Calculated properties

At the DD-PBE0 on HSE06 geometries level, germanium substituting for zirconium adjacent to germanium substituting for zirconium in monoclinic zirconium dioxide (P2_1/c, #14) (charge -1, spin 1/2, about C1 symmetry, nucleus: Ge with 5 O at 1.85 to 1.97 Å, part of the defect, 4.15 Å from the atom with the most spin) (remark: this charge is never the stable one) shows a germanium-73 quadrupole coupling constant (QCC) of -26.5 MHz and a Voronoi spin population of the atom of 0.001 electrons.
At the r2SCAN molecular dynamics level, the recoil ejection of HfBr2 from the surface of rearranged form of bare monoclinic HfO2(001), then modified (O replaced by 2 Br: 2.8 per nm²) (kick along the outward normal to the group HfBr2 as a whole with ligands that it shared with its neighbours, which has 3 Hf-O and 2 Br-Hf bonds to the surface and whose Hf lies 2.47 Å below the highest atom, 1.06 nm² cell at 0 K, one trajectory after a recoil of 11.77 eV, the departing fragment being the kicked atoms with any ligands that hung on them, less any that have broken away) (remark: may be off, as the trajectory didn't conserve energy well) shows a M_frag (atomic spheres) at 284.03 fs of 0.00 Bohr magnetons and a M_frag (atomic spheres) at 380.03 fs of 0.00 Bohr magnetons.
According to HSE06//r2SCAN+rVV10, the reaction O(surface) + Br2(g) → 2 Br(surface) + 1/2 O2(g) on α-Al2O3(1-102) (initially bare) after replacement of 0.8 O/nm² with 2 Br per O (cell area 1.22 nm²) (remark: not checked against measurements) has an avg. reaction energy, zero to current coverage of 0.66 eV.
At the PBE0-D3(BJ) on r2SCAN+rVV10 geometries level, the reaction Si-O + HCl → Si-Cl + H-O of one molecule with one Si-O bond in ordinary-density a-SiO2 constructed with a bond-switching algorithm (single reaction site picked for a low TS: breaking bond 1.62 Å, first shell of attacked Si 4 O, first shell of leaving O 2 Si, angle at leaving atom 122°) (remark: the same calculation in r2SCAN+rVV10 missed its lab check on reaction energies; the glass is a bond-switching model; the attacked bond doesn't fully break) shows an E(product) − E(empty glass) − E(free molecule) of 0.21 eV.
According to PBEsol at r2SCAN's lattice, calcium substituting for gallium adjacent to fluorine substituting for nitrogen in GaN (gallium(III) nitride) (charge state +1, Cs symmetry) has a mean F–Ga distance (defect F to 2 Ga neighbours) of 2.132 Å.
According to ωB97M-V/SMD//B3LYP-D4, F⁻-mediated splitting of Si(OSiH3)(OH)2-OSiH3 (SiO2 model cluster) at its Si–O bond under aqueous conditions (etchant at 1 mol/L, no additional explicit waters, associative path) (remark: this method missed its lab check; with so few waters the barrier may be far off) has a ΔE‡_elec(gas) contribution to ΔG‡ (25 °C) of 13.5 kJ/mol, a continuum solvation contribution to the Gibbs energy of activation at 25 °C of 34.4 kJ/mol, a ZPE correction to the activation free energy at 25 °C of -4.3 kJ/mol, a finite-temperature enthalpy correction to the Gibbs free energy barrier (without ZPVE) at 25 °C of -0.4 kJ/mol and a −TΔS contribution to ΔG‡ at 25 °C of -0.2 kJ/mol.
At the GGA-PBEsol level, wurtzite ZnO with hafnium substituted on 2.08% of cation sites and a compensating cation-vacancy concentration of 2.08% of cation sites (zero external stress, single Zn46HfO48 SQS cell, concerted ferroelectric switching via layered hexagonal geometry) (remark: not checked against measurements) shows a polarisation switching barrier of 90.0 meV per formula unit, an E_reversed − E_initial (dopants fixed in place) of 0.0 meV per formula unit and a P_s along c (ΔP/2) of 80.8 μC/cm2.
According to HSE06-D3(BJ)//r2SCAN+rVV10 with a CCSD(T) cluster correction, the etch step (*Si)3Si(OH) + H2O(g) + H2O(g) → (*Si)2Si(OH)2 + *SiH + H2O(g) (H2O breaking the Si-Si back bond, with a second H2O as the proton's relay) on OH-functionalized silicon (111) with a single Si-OH bond at each outermost atom (in-plane cell area of 1.15 nm²) (remark: r2SCAN+rVV10 missed its lab check on barriers; a barrierless path may exist; a higher saddle may lie on the way; the saddle covers only a later part of the step; the saddle covers only part of the step) has a backward barrier from the surface-bound products of 2.21 eV.
According to rev-vdW-DF2, IrF6* → IrF5* + F* on Ir(211) precovered with 7.3 O/nm² (A = 1.09 nm²) (remark: this method missed its lab check on clean surfaces' barriers; the layer rearranges into a higher form than its reference, and a lower one may exist) has an E_a from the adsorbed reactant of 0.91 eV.
According to optB86b-vdW on r2SCAN geometries, dissolved La in TiSi2 (Cmcm) (rich limits set by the pure elements or spontaneous vacancies, ignoring other compounds) (remark: the same calculation in r2SCAN missed its lab check) has an equilibrium E_a for Si-vacancy-assisted diffusion from the ground-state site, Ti-rich of -0.06 eV and an equilibrium activation energy for diffusion by the Si vacancy mechanism, relative to its most stable site (Si-rich limit) of 3.02 eV.
According to r²SCAN, nitrogen substituting for oxygen adjacent to nitrogen substituting for oxygen in anatase titania (charge +2, Ci but nearly C2h symmetry, local vibrational mode: the only one, mainly a stretch of N-N) (remark: its lab check passed, but had no case like this) has a harmonic wavenumber of 1567 cm^-1 and a harmonic vibrational wavenumber after double ¹⁴N → ¹⁵N substitution of the defect's two N atoms of 1514 cm^-1.
At the HSE06 on r2SCAN geometries level, an O atom (bonded to 2 In and 1 Ga; 2.96 Å from the defect) at an O vacancy with one H 3.7 Å away (charge -1; as H on metal; the missing O was bonded to 1 In and 2 Ga; the metals nearest to the vacant site are In at 1.5 Å, In at 2.0 Å, In at 2.4 Å, In at 3.3 Å and Ga at 3.3 Å) in amorphous ternary oxide containing indium and gallium in a mole ratio of 1 to 1 (remark: such values missed their lab check; a learned potential made the glass; it may ionize in a larger cell; metals trap two of the electrons, and in HSE06 such forms are almost never as stable as charge +1) shows a C_Q (e²qQ/h) of ¹⁷O of 5.58 MHz.